DFT results

CaMg$_5$P$_4$ [No. 164] | r2SCAN | E$_{form}$ -0.96 eV per atom
LaNiGe$_3$ [No. 107] | r2SCAN | E$_{form}$ -0.64 eV per atom
Na$_3$LaBi$_2$ [No. 164] | r²SCAN+rVV10 | E$_{form}$ -0.73 eV per atom
LaNi$_2$B$_3$ [No. 12] | PBE | E$_{form}$ -0.43 eV per atom
HgSiO2 [Fd-3m] | HSE06 | E$_{form}$ -1.90 eV per atom
Cs$_2$Cr$_2$Se$_3$ [No. 11] | PBE | E$_{form}$ -0.70 eV per atom
Zr$_2$MnCo$_4$Sn [No. 166] | r2SCAN | E$_{form}$ -0.34 eV per atom
KTlTeCl6 [P312] | r²SCAN+rVV10 | E$_{form}$ -1.21 eV per atom
Tl$_3$VSe$_2$S$_2$ [No. 42] | r²SCAN+rVV10 | E$_{form}$ -0.68 eV per atom
BaYMn$_4$P$_4$ [No. 123] | r2SCAN | E$_{form}$ -0.97 eV per atom
Li8MgGe [R-3m] | PBE | E$_{form}$ -0.15 eV per atom
LiFe$_5$O$_8$ (lithium pentaferrite) [No. 186] | r²SCAN+U | E$_{form}$ -1.76 eV per atom
Sr5Zn4Ga6 [P-3m1] | r2SCAN | E$_{form}$ -0.44 eV per atom
Na2FeSe2 [Ibam] | r²SCAN+rVV10 | E$_{form}$ -0.95 eV per atom
LiVO(AsO$_4$) (lithium vanadyl arsenate) [No. 67] | r²SCAN+U | E$_{form}$ -2.04 eV per atom
AgMgAlF$_6$ [No. 131] | r2SCAN | E$_{form}$ -3.24 eV per atom
LiMg$_2$NCl$_2$ [No. 164] | r2SCAN | E$_{form}$ -1.59 eV per atom
PdCuBe$_2$ [No. 123], no spin | r2SCAN | E$_{form}$ -0.32 eV per atom
BiNaF4 [P3] | r²SCAN+rVV10 | E$_{form}$ -2.81 eV per atom
Li$_3$Ni$_3$CoO$_8$ [No. 166] | r2SCAN | E$_{form}$ -1.47 eV per atom
V$_3$P$_3$N$_8$ [No. 166], no spin | PBE | E$_{form}$ -0.45 eV per atom
cubic nickel(II) chromite | r2SCAN | E$_{form}$ -2.04 eV per atom; vs experimental value: formation enthalpy = -1375.7 kJ/mol (cubic, 298 K)
BiO$_2$ (bismuth tetroxide) [No. 15] | r2SCAN | E$_{form}$ -1.09 eV per atom
PdTlPb$_2$ [No. 123] | r2SCAN | E$_{form}$ -0.14 eV per atom
Be$_{11}$C$_4$N$_2$ [No. 6] | r²SCAN+rVV10 | E$_{form}$ -0.52 eV per atom
Rb$_4$MoO$_4$(O$_2$) [No. 1] | r²SCAN+rVV10 | E$_{form}$ -1.84 eV per atom
NaB$_2$AsO$_6$ [No. 88] | r2SCAN | E$_{form}$ -2.07 eV per atom
Na2GeP2 [Ibam] | r2SCAN | E$_{form}$ -0.39 eV per atom
K$_2$LiFeH$_6$ [No. 225] | r2SCAN | E$_{form}$ -0.20 eV per atom
GdIBr [R3m] | r²SCAN+rVV10 | E$_{form}$ -1.74 eV per atom
half-Heusler HfPtGe [No. 216] | PBE | E$_{form}$ -0.95 eV per atom
BaCd(SO$_4$)$_2$ [No. 147] | HSE06 | E$_{form}$ -1.89 eV per atom